Calculated properties

| Formula | Space group | Functional | Remark | ΔE_f [eV/atom] |
|---|---|---|---|---|
| WHfTiS6 | P312 | HSE06 | doubtful: it includes the strain energy of another functional's geometry | -1.02 |